Simulation summary

crystal  system  functional  remark  final-state total energy relative to the neutral passivated site plus a hole at the Si0.75Ge0.25 valence-band edge [eV]
Si dangling bond backed by two Si and one O near the SiO2/Si0.75Ge0.25(001) interface, with the Si0.75Ge0.25 strained to Si  0.7 Å into the Si0.75Ge0.25 from interface 2, total charge +1, reaction: Si-H → H in one of that atom's back bonds  r2SCAN  one path at one site in one model; the end is hardly a minimum; the same calculation in HSE06 missed its lab check  2.06